Calculated properties

At the r²SCAN level, Sc9Al3O2 (space group P-3m1) (-3.6% uniaxial strain along [11-20]) (remark: doubtful: the average over energy may be far from the value at the Fermi level itself, and can even change the other way) shows a near-Fermi-level density of states (DOS, window half-width ≈ 0.4 eV) of 0.832 states/eV per atom.
When Mn3Ga (D0_22, I4/mmm) at ambient pressure is measured, the ordered moment is 3.29 μB (for Mn, 2b site, total magnitude, tilted 21 deg from c-axis, neutron diffraction). At the GGA-PBEsol level, the Mn-Ga compound Mn3Ga (space group Pmm2) (under 4 GPa) (remark: doubtful) shows a near-Fermi-level density of states (DOS, window half-width ≈ 0.2 eV) of 1.156 states/eV per atom, an average band velocity magnitude at EF of 1.861 10⁵ m/s, a spin polarization near the Fermi level of 19.03 %, a largest atomic spin magnetic moment of 1.642 Bohr magnetons and a relative enthalpy ΔH vs. the P63/mmc polymorph of 13.37 meV atom⁻¹.
According to MS0, Ca2Ag2ZrSe4S (space group Cm) has an effective mass of electrons of 0.48 mₑ.
At the r²SCAN level, CsCl-type NpTe shows a magnetic moment of 2.5 μ_B/atom.
According to r²SCAN, Ag2AlFeCl6I2 (space group P1) (no spin) has an energy relative to the ferromagnetically initialized state of 2545 meV per Fe atom.
According to HSE, CsGeSbI6 (space group P-31c) has a volumetric mass density of 3.944 g/cc, an average distance from each atom to its closest neighbor of 3.112 Å, a length of lattice vector a of 7.748 Å and a lattice parameter c of 17.64 Å.
At the PBEsol+D3 level, CaAg2SnSe4 (calcium silver tin selenide) (space group I-42m) shows a hole effective mass (harmonic mean over directions) of 0.331 mₑ.
At the r²SCAN level, the Ti-Fe-Al compound Ti3Fe8Al (space group P3m1) (remark: doubtful) shows an E_f of -0.2 eV/atom.